crystal & space group & system & theory & electronic DOS in a window of about ±0.4 eV centered on the Fermi energy [states/eV per atom] \\
\hline
Hf$_{2}$ZrNi$_{4}$Si$_{4}$ & C2/m, no. 12 & neutral hafnium-site vacancy, 33 atoms/cell & HSE06 & 0.334 \\